Simulation summary

- chalcopyrite ZnGeP2 (space group I-42d): r2SCAN cell parameter a 5.447 Å, lattice constant c 10.73 Å [observed: a = 5.46, c = 10.76 Å (chalcopyrite)]